Simulation summary

Calculations on SrCaPd2Ag2 (Imm2) with PET-OMat-S (machine-learned potential) yield a K0 of 67 GPa.
With PET-OMAD-S (machine-learned potential), we obtain for Sc2In3GaN6 (C2/m) a K0 of 180 GPa.
Calculations on Ga3Al2P2Sb3 (Cm) with PET-OMat-S (machine-learned potential) yield a K0 of 56 GPa.
With PBEsol, we obtain for Ti2Co3Al (Cmmm) a K0 of 184 GPa.
With PET-OMat-S (machine-learned potential), we obtain for Mg3CrN4 (Pmn21) a K0 of 124 GPa.
Calculations on Nb3VB4 (Cm) with PET-MAD-S 1.6 (machine-learned potential) yield a K0 of 229 GPa.
Calculations on HfBi3 (Cmcm) with HSE06 yield a K0 of 62 GPa.
With HSE06, we obtain for TaV3Ga2C2 (P3m1) a K0 of 197 GPa.
With MACE-MPA-0 (machine-learned potential), we obtain for SrMoF6 (R-3) a K0 of 49 GPa.
Calculations on Y2CuSe (Cmcm) with PET-OMAD-S (machine-learned potential) yield a K0 of 72 GPa.
Calculations on MoCu3RuNi3 (Pmm2) with r2SCAN yield a K0 of 216 GPa.
With PBEsol, we obtain for Sr3Zn3SiGe2 (R32) a K0 of 53 GPa.
Calculations on MnGaIn (Amm2) with PBEsol yield a K0 of 90 GPa.
With HSE06, we obtain for La2Ni2O5 (P42/m) a K0 of 145 GPa.
Calculations on Hg2SiGeO6 (R-3) with PBEsol yield a K0 of 211 GPa.
Calculations on SrFe2OS2 (Pmmn) with PBEsol (remark: not the ground state) yield a K0 of 30 GPa.
Calculations on HfIrSb (P-42m) with r2SCAN yield a K0 of 155 GPa.
Calculations on Mg3TiRh4 (R-3m) with PBEsol yield a K0 of 150 GPa.
Calculations on Pt5In2Ga (Pbam) with PET-OMat-S (machine-learned potential) yield a K0 of 167 GPa.
Calculations on Sn4Ge10SiC (P1) with MACE-MPA-0 (machine-learned potential) yield a K0 of 62 GPa.
Calculations on YPd3Au4 (I4/mmm) with MACE-MPA-0 (machine-learned potential) yield a K0 of 122 GPa.
With r2SCAN, we obtain for FeCoPd2AsP (I212121) a K0 of 176 GPa.
With r2SCAN, we obtain for RbCdInBr6 (P312) a K0 of 14 GPa.
With r2SCAN, we obtain for CdYCu (P-62m) a K0 of 79 GPa.
Calculations on CdHg3S2Se2 (Amm2) with PBEsol yield a K0 of 56 GPa.
Calculations on In2Ga2N3As (Cm) with PBEsol yield a K0 of 108 GPa.
With PBEsol, we obtain for Fe5Ir7 (Cmmm) (remark: not the ground state) a K0 of 279 GPa.
With PBEsol, we obtain for TiRhAs (F-43m) a K0 of 173 GPa.
With PET-MAD-S 1.6+D3(BJ) (machine-learned potential), we obtain for YInSe3 (R3c) a K0 of 64 GPa.
Calculations on HfZr7N8 (P-6m2) with PBEsol yield a K0 of 267 GPa.
Calculations on Al4InAs2Sb3 (Cm) with PET-MAD-S 1.6+D3(BJ) (machine-learned potential) yield a K0 of 56 GPa.
Calculations on Co4Ni8Cu (C2/m) with PBEsol yield a K0 of 228 GPa.